Simulation summary

According to r²SCAN, silicon carbide (SiC) [P63mc] (hexagonal wurtzite, tensile loading parallel to [2-1-10], cell otherwise free to deform) has an ε_trans (⊥ load, ⊥ [0001]) at ε_axial = +30% of -7.0 %, an ε_trans (⊥ load, ⊥ [0001]) at ε_axial = +32.5% of -8.1 % and an ε_trans (⊥ load, ⊥ [0001]) at ε_axial = +35% of -9.3 %.
At the r²SCAN level, an ordered alloy with N on 1 of 8 As sites in GaAs [F-43m] (neutral Ga8As7N cell of symmetry F-43m, in tension along [111], other stresses relaxed) shows an ε_trans (⊥ load, ⊥ [1-10]) at ε_axial = +1% of -0.2 %, an ε_trans (⊥ load, ⊥ [1-10]) at ε_axial = +2.5% of -0.5 %, an ε_trans (⊥ load, ⊥ [1-10]) at ε_axial = +3.8% of -0.6 %, an ε_trans (⊥ load, ⊥ [1-10]) at ε_axial = +4.4% of -0.7 %, an ε_trans (⊥ load, ⊥ [1-10]) at ε_axial = +5% of -0.8 % and an ε_trans (⊥ load, ⊥ [1-10]) at ε_axial = +6.2% of -1.0 %.
At the r²SCAN level, pentatungsten trisilicide (W5Si3) [I4/mcm] (structure type W5Si3, tensile axis ∥ [110], other σ_ij = 0) shows an ε_trans (⊥ load, ⊥ [001]) at ε_axial = +1% of -0.3 %, an ε_trans (⊥ load, ⊥ [001]) at ε_axial = +2.5% of -0.7 %, an ε_trans (⊥ load, ⊥ [001]) at ε_axial = +5% of -1.4 %, an ε_trans (⊥ load, ⊥ [001]) at ε_axial = +7.5% of -2.0 % and an ε_trans (⊥ load, ⊥ [001]) at ε_axial = +10% of -2.7 %.
At the r²SCAN+rVV10 level, molybdenum disulphide (MoS2) [P63/mmc] (2H polytype, [0001] uniaxial tension, all other stress components zero) shows a transverse strain along [2-1-10] at 1% tensile strain of 0.0 %, a transverse strain along [2-1-10] at 2.5% tensile strain of -0.1 %, a transverse strain along [2-1-10] at 5% tensile strain of -0.1 %, a transverse strain along [2-1-10] at 7.5% tensile strain of -0.1 %, a transverse strain along [2-1-10] at 8.8% tensile strain of -0.1 % and a transverse strain along [2-1-10] at 10% tensile strain of -0.1 %.
According to r²SCAN, BZO (BaZrO3) [Pm-3m] (cubic perovskite, ideal tensile test along [111], cell free to relax under zero stress in the other components) has an ε_trans (⊥ load, ⊥ [1-10]) at ε_axial = +1% of -0.3 %, an ε_trans (⊥ load, ⊥ [1-10]) at ε_axial = +2.5% of -0.7 % and an ε_trans (⊥ load, ⊥ [1-10]) at ε_axial = +5% of -1.3 %.
According to r²SCAN, an ordered alloy with Ga on 1 of 16 Ge sites in Ge [Fd-3m] (neutral Ge15Ga cell of symmetry R3m, in tension along [111], other stresses relaxed) has a transverse strain along [1-10] at 15% tensile strain of -1.7 %, a transverse strain along [1-10] at 17.5% tensile strain of -1.8 %, a transverse strain along [1-10] at 18.6% tensile strain of -1.9 %, a transverse strain along [1-10] at 20% tensile strain of -2.0 % and a transverse strain along [1-10] at 22.5% tensile strain of -2.3 %.
According to r²SCAN, quicklime (CaO) [Fm-3m] ([111] tensile deformation with full transverse and shear relaxation) has an ε_trans (⊥ load, ⊥ [1-10]) at ε_axial = +15% of -1.8 % and an ε_trans (⊥ load, ⊥ [1-10]) at ε_axial = +17.5% of -1.9 %.
According to r²SCAN, an ordered substitutional alloy with W occupying 1/16 of the Ru sites in ruthenium metal (Ru) [P63/mmc] (Ru15W (P-6m2), uncharged cell, stretched in the [0001] direction with all other strains free to relax) has an ε_trans (⊥ load, ⊥ [2-1-10]) at ε_axial = +14.1% of -2.6 %, an ε_trans (⊥ load, ⊥ [2-1-10]) at ε_axial = +14.4% of -2.6 % and an ε_trans (⊥ load, ⊥ [2-1-10]) at ε_axial = +15% of -2.8 %.
At the r²SCAN level, scandium mononitride (ScN) [Fm-3m] ([100] tensile deformation with full transverse and shear relaxation) (remark: past the first instability in r2SCAN) shows an ε_trans (⊥ load, ⊥ [010]) at ε_axial = +20% of -2.8 %, an ε_trans (⊥ load, ⊥ [010]) at ε_axial = +22.5% of -3.0 % and an ε_trans (⊥ load, ⊥ [010]) at ε_axial = +25% of -3.1 %.
At the r²SCAN level, ZrN [Fm-3m] (in compression along [100], other stresses relaxed) shows a lateral strain in the [010] direction at 12% axial compression of 2.7 %.
At the r²SCAN level, zinc(II) oxide (ZnO) [P63mc] (WZ structure, constant hydrostatic P = 8 GPa, tension ∥ [0001], other σ_ij relaxed, σ and ε referenced to the hydrostatic state at P) shows a transverse strain along [2-1-10] at 1% tensile strain of -0.4 %, a transverse strain along [2-1-10] at 2.5% tensile strain of -0.9 %, a transverse strain along [2-1-10] at 5% tensile strain of -1.9 %, a transverse strain along [2-1-10] at 7.5% tensile strain of -2.8 %, a transverse strain along [2-1-10] at 10% tensile strain of -3.6 % and a transverse strain along [2-1-10] at 12.5% tensile strain of -4.3 %.
At the r²SCAN level, indium(III) oxide (In2O3) [Ia-3] (bixbyite, tensile strain along [110] with the remaining stresses zero) shows an ε_trans (⊥ load, ⊥ [001]) at ε_axial = +15% of -3.9 %, an ε_trans (⊥ load, ⊥ [001]) at ε_axial = +16.2% of -4.2 % and an ε_trans (⊥ load, ⊥ [001]) at ε_axial = +17.5% of -4.5 %.
According to r²SCAN, rhenium (Re) [P63/mmc] ([0001] tensile deformation with full transverse and shear relaxation) (remark: in r2SCAN the structure is unstable, or nearly so, even before it's strained) has a transverse strain along [2-1-10] at 15% tensile strain of -2.6 %, a transverse strain along [2-1-10] at 17.5% tensile strain of -2.9 %, a transverse strain along [2-1-10] at 20% tensile strain of -3.2 %, a transverse strain along [2-1-10] at 22.5% tensile strain of -3.5 % and a transverse strain along [2-1-10] at 25% tensile strain of -3.8 %.
According to r²SCAN, an ordered substitutional alloy with Hf occupying 1/16 of the Mo sites in molybdenum (Mo) [Im-3m] (charge-neutral Mo15Hf cell with Pm-3m symmetry, uniaxial tensile loading along [100], all other stress components relaxed to zero) has a transverse strain along [010] at 1% tensile strain of -0.3 %, a transverse strain along [010] at 2.5% tensile strain of -0.6 %, a transverse strain along [010] at 5% tensile strain of -1.3 %, a transverse strain along [010] at 7.5% tensile strain of -1.8 %, a transverse strain along [010] at 10% tensile strain of -2.5 % and a transverse strain along [010] at 12.5% tensile strain of -3.2 %.
According to r²SCAN, tin (Sn) [I41/amd] (tI4 β-Sn-type structure, tension along [001] under uniaxial stress) (remark: past the first instability in r2SCAN) has an ε_trans (⊥ load, ⊥ [100]) at ε_axial = +5% of -1.2 %, an ε_trans (⊥ load, ⊥ [100]) at ε_axial = +7.5% of -1.9 %, an ε_trans (⊥ load, ⊥ [100]) at ε_axial = +10% of -2.4 %, an ε_trans (⊥ load, ⊥ [100]) at ε_axial = +12.5% of -2.9 %, an ε_trans (⊥ load, ⊥ [100]) at ε_axial = +15% of -3.5 % and an ε_trans (⊥ load, ⊥ [100]) at ε_axial = +17.5% of -4.0 %.
According to r²SCAN, BeTe [F-43m] (in tension along [100], other stresses relaxed) (remark: past the first instability in r2SCAN) has a transverse strain along [010] at 45% tensile strain of -3.1 %, a transverse strain along [010] at 47.5% tensile strain of -3.2 %, a transverse strain along [010] at 50% tensile strain of -3.2 % and a transverse strain along [010] at 52.5% tensile strain of -3.7 %.